BaSiTe3 [P-1], holes in the valence band | HSE06 with spin–orbit coupling | maximum PF/τ at 300 K: 9.1 ×10¹⁰ W/(m K² s) | maximum PF/τ at 600 K: 20 ×10¹⁰ W/(m K² s) | maximum PF/τ at 900 K: 26 ×10¹⁰ W/(m K² s)
Ba2ZnBiAs [P21/m], holes | HSE06 with spin–orbit coupling | maximum PF/τ at 300 K: 2.8 ×10¹⁰ W/(m K² s) | maximum PF/τ at 600 K: 8.6 ×10¹⁰ W/(m K² s) | maximum PF/τ at 900 K: 14 ×10¹⁰ W/(m K² s)